DFT results

polar orthorhombic (Pca21) ZrO2, clamped to the polar phase's (011) plane at 0% biaxial strain, in its own lowest orientation / r2SCAN (remark: not checked against measurements) / ΔE relative to the polar Pca2_1 film: 0.0 meV per formula unit